| Crystal | Space group | System | Functional | Remark | WF [eV] |
|---|---|---|---|---|---|
| Ag$_4$In$_5$ | - | film with its surfaces parallel to the (100) planes, roughly 10 Å in thickness, outermost In sites occupied by Au | rev-vdW-DF2 | doubtful: the cells may differ in a second way, such as a distortion that only some of them made, so their differences needn't come from the stated change | 4.43 |
| (11$\bar{2}$0) rhombohedral Au$_3$Sb$_2$ surface | R$\bar{3}$m, #166 | film thickness 4.0 Å | GGA-PBEsol | - | 4.62 |